Formula & System & Theory & Remark & ⁵⁷Fe hyperfine principal value of smallest magnitude [MHz] & ⁵⁷Fe hyperfine principal value of intermediate magnitude [MHz] & Largest-magnitude principal value of the ⁵⁷Fe hyperfine tensor [MHz] & Core-electron contribution to the iron-57 contact hyperfine constant [MHz] \\
\hline
beta-gallia & (Zn$_{Ga}$ + Fe$_{Ga}$) complex, charge +1, spin 3/2, on the Ga site with 4 O at a mean 1.84 Å and the Ga site with 6 O at a mean 2.00 Å, about C1 symmetry, nucleus: Fe with 6 O at 1.72 to 2.00 Å, part of the defect and with the most spin & HSE06 hybrid DFT & transition-metal guests' couplings missed their lab check; the ground state is unsure; the orbital term is left out, and may be large & -11.5 & -14.1 & -15.8 & -31.1 \\